First-principles data

1. ZnCuYAs2 in P3m1, No. 156, (10-12) surface, terminated by As over Zn, from the bulk band edges: HSE06 CBM depth below vacuum 3.8 eV
2. Cu2Sr2O5 in Pbam, No. 55, (010) surface, terminated by a half layer of O over O and Cu: r²SCAN change in distance of the outermost O atoms from the slab midplane on relaxation -0.23 Å